Cu8GaGe2 in Immm, orthorhombic
functional: DFT (r2SCAN)
Ge quadrupolar coupling magnitude: 24.0 MHz
Ge NQR frequency ν_NQR (highest line): 3.92 MHz

CaCuP in P-6m2
functional: DFT (r2SCAN)
Cu quadrupolar coupling magnitude: 57.4 MHz
Cu NQR frequency ν_NQR (highest line): 28.7 MHz
electric field gradient Vzz at P: -1.23 ×10²¹ V/m²
EFG asymmetry parameter η at the P site: 0.00